Computed values

## Ga8Se7S in No. 156
SevenNet-0+D3(BJ) (machine-learned potential) results
frequency of the lowest Γ-point optical mode (negative values denote imaginary frequencies): 11.47 cm^-1

## NiPt2Fe2 in No. 107
PET-OMat-S (machine-learned potential) results
frequency of the lowest Γ-point optical mode (negative values denote imaginary frequencies): 77.71 cm^-1